r²SCAN run on HfTi3Sn8 (space group P422) (remark: doubtful: the cell and its end members may not have kept one structure) finished: mixing energy relative to HfSn2 and TiSn2 in the I4/mcm structure = 3.282 meV atom⁻¹